DFT results

When monoclinic Ge2PN3 (P21, no. 4) is calculated with TASK, the mean electron effective mass is 0.57 electron masses.